Simulation summary

compound, symmetry, system, theory, remark, ⁶⁷Zn isotropic hyperfine interaction A_iso [MHz], axial hyperfine parameter b(⁶⁷Zn) (where A∥ = a + 2b) [MHz]
B4 OZn, -, "Pb-on-Zn substitution, charge +1, spin 1/2, about C3v symmetry, nucleus: Zn with 4 O at 1.95 to 2.00 Å, 3.32 Å from the atom with the most spin, mean of 3 alike", PBEsol on HSE06 geometries, the isotropic part lacks core polarization, -2.12, 0.31
α-Al2O3, R-3c, "Zn on Al's site next to Zr on Al's site, charge +1, spin 1/2, about C1 symmetry, nucleus: Zn with 5 O at 1.88 to 2.23 Å, part of the defect, 2.41 Å from the atom with the most spin", PBEsol on HSE06 geometries, the isotropic part lacks core polarization, -11.4, 5.81